When O<sub>3</sub>* → O<sub>2</sub>* + O* on Ru(10-15) at a DMPD precoverage of 1.2 nm⁻² (1.69 nm² cell, dmpd: 2,4-dimethylpentadienyl) is calculated with rev-vdW-DF2 (remark: not checked against measurements; an adsorbed state may be short-lived; it may split as it lands), the reaction energy with each species adsorbed separately is -3.34 eV. We ran rev-vdW-DF2 on the MoSi<sub>2</sub>(110) surface step SiClI<sub>2</sub>(a) → SiClI(a) + I(a) (tetragonal phase, Mo/Si-terminated) (remark: not checked against measurements) and found that its reaction energy with each species adsorbed separately is -0.08 eV. We ran RPBE//rev-vdW-DF2 on the reaction SiH2I2* → SiH2I* + I* on Si-terminated MnP-type RhSi(011) (axes b < a < c) precovered with 8.2 I per nm² (1.58 nm² cell) (remark: not checked against measurements; the layer rearranges into a higher form than its reference, and a lower one may exist; an adsorbed state may be short-lived) and found that its reaction energy with each species adsorbed separately is 2.95 eV. When the dissociation of Al(Me-amd)(CH<sub>3</sub>)* into Al(Me-amd)* and CH<sub>3</sub>* on Al/Ru-terminated RuAl(110) (Me-amd: N,N'-dimethylacetamidinate) is calculated with optB88-vdW//rev-vdW-DF2 (remark: this method puts whole depositions too far uphill), the reaction energy with each species adsorbed separately is 0.13 eV. We ran optB88-vdW//rev-vdW-DF2 on the reaction SiH<sub>3</sub>CH<sub>3</sub>* → SiH<sub>2</sub>CH<sub>3</sub>* + H* on Ni/Si-terminated NiSi(111) with 1.9 dmap (1-dimethylamino-2-propoxide) per nm² preadsorbed (1.54 nm² cell, dmap: 1-dimethylamino-2-propoxide) (remark: not checked against measurements; an adsorbed state may be short-lived; the layer rearranges into a lower form than its reference; the layer has a lower arrangement that the search missed) and found that its reaction energy with each species adsorbed separately is -1.18 eV. When the reaction As-As + H2 → As-H + H-As of one molecule with one As-As bond in As<sub>2</sub>Se<sub>3</sub> in non-crystalline form (at one 2.51 Å bond picked for a low transition state and as typical, with the attacked As bonded to 1 Se and 2 As, and the leaving As to 2 Se and 1 As at angles of 89° and 107° to the bond) is calculated with rev-vdW-DF2 on r2SCAN+rVV10 geometries (remark: the same calculation in r2SCAN+rVV10 missed its lab check on reaction energies; a learned potential made the glass), the reaction energy relative to the gas-phase molecule and the pristine glass (negative = exothermic) is 0.60 eV. When the reaction COH* → CO* + H* on Si/Ti-terminated C54-TiSi2(131) (axes a < b < c) is calculated with r2SCAN+rVV10//rev-vdW-DF2 (remark: not checked against measurements), the reaction energy with each species adsorbed separately is -0.81 eV. When the reaction Cu(CH<sub>3</sub>CH(CH<sub>2</sub>)CH<sub>3</sub>)* → Cu* + CH<sub>3</sub>CH(CH<sub>2</sub>)CH<sub>3</sub>* on Al/Cu-terminated θ-CuAl<sub>2</sub>(101) is calculated with r2SCAN+rVV10//rev-vdW-DF2 (remark: this method puts whole depositions too far uphill; a bond is so stretched that an adsorbate may be little more than its pieces), the reaction energy with each species adsorbed separately is -0.21 eV. When the reaction cyclo[CH2CH2CH2CHCHCH]* → chd* + H* on Si/Ti-terminated Ti5Si3(0001) (chd: 1,3-cyclohexadiene) is calculated with r2SCAN+rVV10//rev-vdW-DF2 (remark: not checked against measurements; run without spin, with rev-vdW-DF2's change with spin added; the program warned about an electronic state), the reaction energy with each species adsorbed separately is -1.15 eV. We ran optB88-vdW//rev-vdW-DF2 on the dissociation of adsorbed CH<sub>4</sub> into adsorbed CH<sub>3</sub> and adsorbed H on the Si-terminated (110) surface of Mo<sub>3</sub>Si precovered with 7.4 CH<sub>3</sub> per nm² (supercell area of 1.35 nm²) (remark: not checked against measurements; the layer rearranges into a lower form than its reference; the layer has a lower arrangement that the search missed) and found that its reaction energy with each species adsorbed separately is 0.86 eV. When the etch step (*Si)2SiBr2 + Br(g) → (*Si)SiBr3 + *Si• (Br• breaking the Si-Si back bond; once the site has reacted with 1 HBr) on (2×1) Si(100) with H on every dimer atom, one each (1.18 nm² supercell) is calculated with r2SCAN+rVV10 (remark: not checked against measurements; the path was followed in a higher electronic state; without the halogen atom's spin-orbit coupling), the reaction energy relative to the separated reactants is -1.37 eV. When the reaction Si-H + HCl → Si-Cl + H2 of one molecule with one Si-H bond in hydrogenated amorphous silicon, with 10% H (modelled as H12Si108) (at one 1.5 Å bond picked for a low product, with the attacked Si bonded to 1 H and 3 Si, and the leaving H to 1 Si) is calculated with r2SCAN on r2SCAN+rVV10 geometries (remark: the same calculation in r2SCAN+rVV10 missed its lab check on reaction energies; a learned potential made the glass; some cells of the glass have a lower form), the ΔE<sub>r</sub> (free gas + empty glass → reacted glass + free gaseous byproduct, < 0 if favorable) is -0.74 eV. We ran rev-vdW-DF2 on the elementary step Al(N(CH<sub>3</sub>)<sub>2</sub>)2* + ZrCl<sub>4</sub>* → Al(N(CH<sub>3</sub>)<sub>2</sub>)2Cl* + ZrCl<sub>3</sub>* over the Al-terminated D023 ZrAl<sub>3</sub>(110) slab (remark: this method puts whole depositions too far uphill) and found that its reaction energy with each species adsorbed separately is 0.39 eV. We ran r2SCAN on r2SCAN+rVV10 geometries on the reaction Ga-O + NH3 → Ga-NH2 + H-O of one molecule with one Ga-O bond in Ga<sub>2</sub>O<sub>3</sub> in non-crystalline form (for cleavage of one 1.79 Å bond chosen for its low transition- and final-state energies, with attack on Ga bound to 4 O and the leaving O bridging 2 Ga at 103°) (remark: the same calculation in r2SCAN+rVV10 missed its lab check on reaction energies; a learned potential made the glass; other bonds change too; the search is unsure in glasses with a metal; the attacked bond doesn't fully break; includes a lasting rearrangement of the glass) and found that its reaction energy relative to the gas-phase molecule and the pristine glass (negative = exothermic) is -0.83 eV. When the etch step (*O)SiF3 + H(g) → *O• + SiHF3(g) (H• breaking the last Si-O back bond, from the Si side; once the site has reacted with 2 HF) on amorphous SiO<sub>2</sub> with 4.1×10¹⁴ F atoms/cm² (1.45 nm² cell, Si site starting with 1.56, 1.57 and 1.57 Å bonds to F and one 1.60 Å bond to O) is calculated with rev-vdW-DF2//r2SCAN+rVV10 (remark: not checked against measurements; one patch of a glass that a learned potential made; one site of one small amorphous model; other bonds change too; the surface is metastable, as it has a lower form), the E<sub>rxn</sub>, isolated reactants to isolated products is 1.93 eV, the E(adsorbed products) − E(separated reactants) is 1.51 eV and the reaction energy of the product desorption step is 0.43 eV. When CH<sub>2</sub>C(CH<sub>2</sub>)N* dissociating to CH<sub>2</sub>C(CH)N* + H* on Al/Cu-terminated η2-CuAl(001) (b < c < a) is calculated with optB88-vdW//rev-vdW-DF2 (remark: not checked against measurements; the surface itself rearranges), the reaction energy with each species adsorbed separately is 1.06 eV. We ran r2SCAN+rVV10 on the reaction Si-O + CH3OH → Si-OCH3 + H-O of one molecule with one Si-O bond in Si<sub>2</sub>N<sub>2</sub>O in non-crystalline form (single typical site: bond length 1.64 Å, Si under attack with 1 O and 3 N neighbors, departing O with 2 Si neighbors and a bond angle of 128°) (remark: this method missed its lab check on reaction energies; a learned potential made the glass; other bonds change too; the attacked bond doesn't fully break) and found that its reaction energy relative to the gas-phase molecule and the pristine glass (negative = exothermic) is 1.98 eV. We ran optB88-vdW//rev-vdW-DF2 on the reaction HCO* → CH* + O* on Al-terminated Ni2Al3(10-11) (remark: not checked against measurements) and found that its reaction energy with each species adsorbed separately is -2.03 eV. When the reaction IrO(Cp)* → IrO* + (Cp)* on Ir(100) is calculated with RPBE//rev-vdW-DF2 (remark: this method puts whole depositions too far uphill; an adsorbate's ring lies on the surface, and has nearly left its metal), the reaction energy with each species adsorbed separately is -1.43 eV. When the reaction TaH(NH2)Cp2* → TaHCp2* + NH2* on N-terminated ε-TaN(10-11) is calculated with optB88-vdW//rev-vdW-DF2 (remark: this method puts whole depositions too far uphill; an adsorbate's ring lies on the surface, and has nearly left its metal), the reaction energy with each species adsorbed separately is -1.27 eV. We ran r2SCAN+rVV10 on the reaction CH3* + H* → CH4(g) (recombinative desorption) at two top atoms that face each other across a trough (Al-CH3 and Sb-H) on otherwise clean AlSb(110) surface (1.61 nm² supercell) (remark: not checked against measurements) and found that its ΔE to the non-interacting products (reaction energy) is -0.50 eV, its ΔE<sub>r</sub> to the adsorbed product state, prior to desorption is -0.69 eV and its E<sub>des</sub> (product) is 0.18 eV. When the reaction N-H* + N-Ti(NH2)3* → (N)2Ti(NH2)2* + NH3 (condensation; following N-H* + TiCl4 → N-TiCl3* + HCl and then N-TiCl3* + NH3 → N-TiCl2(NH2)* + HCl and then N-TiCl2(NH2)* + NH3 → N-TiCl(NH2)2* + HCl and then N-TiCl(NH2)2* + NH3 → N-Ti(NH2)3* + HCl; the grafted Ti is bonded to one NH and one NH2 of the surface) on NH<sub>2</sub>/H-terminated AlN(10-10) (one NH<sub>2</sub> per surface Al, one H per surface N) (cell area 0.93 nm²) is calculated with rev-vdW-DF2//r2SCAN+rVV10 (remark: not checked against measurements), the E(separated products) − E(initial state) is 0.66 eV, the reaction energy at the most stable site found, to the separated products is -0.17 eV, the energy change to the adsorbed products, before desorption is -0.09 eV and the energy cost of releasing the product molecule from the surface into the gas phase is 0.75 eV. When the reaction Ge-S + NH3 → Ge-NH2 + H-S of one molecule with one Ge-S bond in GeS<sub>2</sub> in non-crystalline form (for one representative 2.21 Å Ge–S bond, attacked Ge coordinated by 4 S, leaving S by 2 Ge, Ge–S–Ge angle 99°) is calculated with r2SCAN on r2SCAN+rVV10 geometries (remark: the same calculation in r2SCAN+rVV10 missed its lab check on reaction energies; a learned potential made the glass), the reaction energy relative to the gas-phase molecule and the pristine glass (negative = exothermic) is 0.73 eV. We ran RPBE//rev-vdW-DF2 on CC(O)CHC(O)O* → OC(O)CHCO* + C* on Pt(111) (remark: not checked against measurements) and found that its reaction energy with each species adsorbed separately is -0.61 eV.